{"compound": "Ca2BaTe3", "space_group": "No. 164", "method": "HSE06+BSE", "n at 589 nm including e–h interaction": 2.941}